crystal & symmetry & method & net moment [μB per atom] \\
\hline
CaCN2 & R-3m & DFT (PBE) & 0.00 \\